* CaNd2NS2 (P-3m1): DFT (r2SCAN) G 61 GPa, modulus of elasticity in tension 150 GPa
* orthorhombic RuLaB₄ (Pbam): DFT (r2SCAN) G 158 GPa, modulus of elasticity in tension 376 GPa
* rhombohedral Bi₃PbIn₃Ni₇Zr₆Th (R3): r2SCAN+rVV10 G 68 GPa, modulus of elasticity in tension 171 GPa
* Mg2HgCdZn2As4 (I41cd): DFT (r2SCAN) G 24 GPa, modulus of elasticity in tension 63 GPa
* ErScZr2Ru4 (P4/mmm): DFT (r2SCAN) G 78 GPa, modulus of elasticity in tension 202 GPa
* trigonal ordered LuCu₃In₁.₅Ga₀.₅O₆ (P3̄1m): r2SCAN+U G 41 GPa, modulus of elasticity in tension 112 GPa
* orthorhombic NaK₂SbSe₂S₂ (Fmm2): r2SCAN+rVV10 G 9 GPa, modulus of elasticity in tension 24 GPa
* trigonal Pd₆BH₃ (P31m): DFT (r2SCAN) G 31 GPa, modulus of elasticity in tension 86 GPa
* monoclinic Ir₃Sr₂O₈ (C2/m): DFT (r2SCAN) G 41 GPa, modulus of elasticity in tension 111 GPa
* orthorhombic dilithium acetylide (Immm): r2SCAN+rVV10 G 31 GPa, modulus of elasticity in tension 75 GPa
* orthorhombic Cd₂SrSb₂ (Pnma): DFT (r2SCAN) G 13 GPa, modulus of elasticity in tension 36 GPa
* trigonal ZrHfCaN₃ (P3m1): DFT-PBEsol G 151 GPa, modulus of elasticity in tension 364 GPa
* Mn5FeAs2Se2 (P4mm): DFT (r2SCAN) G 18 GPa, modulus of elasticity in tension 44 GPa
* Li4CuAl4Si3 (P-43m): DFT (r2SCAN) G 38 GPa, modulus of elasticity in tension 95 GPa
* Li2Zr2Rh2TlBi (I-42d): DFT (r2SCAN) G 55 GPa, modulus of elasticity in tension 144 GPa
* CaFe3NiP12 (R-3): DFT (r2SCAN) G 132 GPa, modulus of elasticity in tension 309 GPa
* cubic BiPtMg (F4̄3m): DFT (r2SCAN) G 31.8 GPa, modulus of elasticity in tension 85.5 GPa
* tetragonal WNbGeSi₃ (P4mm): DFT (r2SCAN) G 168 GPa, modulus of elasticity in tension 392 GPa
* orthorhombic Pt₂GeO₆ (Pnnm): DFT (r2SCAN) G 117 GPa, modulus of elasticity in tension 301 GPa
* Ag3In8Ga (I4/mmm): DFT (r2SCAN) G 15 GPa, modulus of elasticity in tension 42 GPa
* tetragonal Ta₂Eu₃O₈ (I4₁/a): DFT (r2SCAN) G 52 GPa, modulus of elasticity in tension 138 GPa
* triclinic Nb₂Cu₃O₈ (P1̄): r2SCAN+U G 55 GPa, modulus of elasticity in tension 143 GPa
* tetragonal Sc₇As₃Se₆ (P4/mmm): DFT (r2SCAN) G 49 GPa, modulus of elasticity in tension 122 GPa
* trigonal Mg₅FeC₆O₁₈ (P3̄): DFT (r2SCAN) G 65 GPa, modulus of elasticity in tension 165 GPa